Calculated properties

compound & space group & functional & E$_{form}$ [eV per atom] \\
\hline
AgGaSn$_2$Bi$_4$ & P2$_1$/m & r²SCAN+rVV10 & 0.05 \\
BeGa$_2$SiN$_4$ & P3m1 & r2SCAN & -0.79 \\
Ir$_2$WTe$_6$ & Cm & r²SCAN+rVV10 & -0.19 \\
MnAlSi & I4mm & r2SCAN & -0.29 \\